DFT results

a layer of atomic H on the stepped Rh(211) surface, 15.5 H atoms/nm² | r2SCAN+rVV10 on rescaled rev-vdW-DF2 geometries (remark: the same calculation in rev-vdW-DF2 missed its lab check on pure metals; the slab may have a lower magnetic state) | mean adsorption energy per H atom (H taken from gaseous ½ H2, negative if exothermic): -0.57 eV